DFT results

| crystal | symmetry | case | expt. | theory | result |
|---|---|---|---|---|---|
| ordered In$_{0.6}$Ga$_{0.4}$P | I$\bar{4}$m2 | - | - | AK13 | calculated minimum vertical band gap 1.888 eV |
| K3AgCl4 | Cmmm | on the lattice of K3NaCl4 | - | evGW0@r2SCAN | calculated minimum vertical band gap 6.006 eV |
| tetragonal BaO$_{3}$Ti | - | ε$_{biax}$ = -2.4% in the (110) plane | unstrained BaO3Ti (P4mm): smallest direct gap 3.05 eV (298 K, optical absorption) | HSE06 | calculated minimum vertical band gap 3.442 eV |
| Cd$_{2}$Mg$_{2}$SeTe$_{3}$ | P3m1 | - | - | PBEsol | calculated minimum vertical band gap 1.170 eV |
| BaZnO2 | Cmcm | - | - | r2SCAN | calculated minimum vertical band gap 2.805 eV |
| Cd$_{2}$HgS$_{2}$Te | P3m1 | - | - | HSE06 | calculated minimum vertical band gap 0.204 eV |
| SSb$_{2}$Sn$_{2}$Te$_{4}$ | P$\bar{3}$m1 | - | - | HSE06 | calculated minimum vertical band gap 0.353 eV; hole conductivity effective mass (directional harmonic mean) 0.093 mₑ |
| AgTeO | P1 | -2% biaxial strain in the (001) plane | - | HSE06 | calculated minimum vertical band gap 1.803 eV |
| HgSe$_{4}$SiTl$_{2}$ | I$\bar{4}$2m | +3% equibiaxial strain in (100), other strain components zero | - | LDA | calculated minimum vertical band gap 0.907 eV |
| AlBN$_{2}$ | R3m | sheared by +1.5% between the [1$\bar{1}$00] and [0001] axes | - | DD-r2SCANH | calculated minimum vertical band gap 5.985 eV |
| ordered Ga$_{0.5}$Al$_{0.5}$N | R3m | +3.6% equibiaxial strain in (0001), other strain components zero | - | HSE06 | calculated minimum vertical band gap 3.379 eV |
| strontium potassium sulfide SrK$_{2}$S$_{2}$ | P$\bar{3}$m1 | - | - | DD-r2SCANH | calculated minimum vertical band gap 4.643 eV |
| ordered In$_{0.4}$Ga$_{0.6}$Sb | I$\bar{4}$m2 | - | In0.4Ga0.6Sb (alloy, F-43m): band gap 0.4 eV (polycrystal, 300 K, electrical and optical) | HISS+SOC | calculated minimum vertical band gap 0.450 eV |
| scandium indium tungsten nitride ScInW$_{2}$N$_{6}$ | Pm | -3% equibiaxial strain in (100), other strain components zero | - | HSEsol | calculated minimum vertical band gap 2.530 eV; energy relative to the unstrained structure 28.67 meV per atom; average of the two in-plane principal stresses (tension taken as positive) -11.68 GPa |
| Na3ScP2O8 | C2/m | - | - | HSE06 | calculated minimum vertical band gap 6.337 eV |
| Ag2Zn2TeO6 | C2/m | at 8 GPa | - | PBEsol | calculated minimum vertical band gap 0.908 eV |